First-principles data

α-CaF2(3 1 1) slab, t_film = 6.5 Å by GGA-PBEsol → IP 8.08 eV; vs experimental value: CaF2 (Fm-3m): ionisation energy = 11.96 eV (printed as work function, counted from valence band top)
CmCl3(0001) slab [No. 176], t_film = 10.3 Å by r²SCAN → IP 7.15 eV
AlP3(10-11) slab [No. 166], t_film = 10.2 Å by HSE12 → IP 5.16 eV
FeTeO3F(0 0 1) slab [No. 14], t_film = 18.5 Å by HSE12s (remark: not the ground state) → IP 7.02 eV